monoclinic Ge3Sn4 (space group C2/m, No. 12), (001) facet, 18.4 Å film by optB88-vdW → DOS near E_F (about ±0.2 eV) 0.458 states/eV per atom
Li2NiIn (space group F-43m), neutral In-on-Li antisite (next to 4 In and 4 Li), 32-atom cell by DFT (PBEsol) → DOS near E_F (about ±0.4 eV) 0.418 states/eV per atom
tetragonal Cu2GeTe4Zn (space group I-4, No. 82), neutral point defect Ge(Zn), under +0.8% of biaxial strain in the (001) plane, 40-atom cell by DFT (PBEsol) (remark: doubtful: the moment doesn't fit the electron count, so bands are partly filled on this k-mesh) → total spin moment per cell 0.790 μ_B, largest local magnetic moment (spin contribution) 0.074 μ_B
SnSiGe2 (space group P-4m2) by DFT (PBEsol) → lattice constant a 4.109 Å, c lattice constant 5.852 Å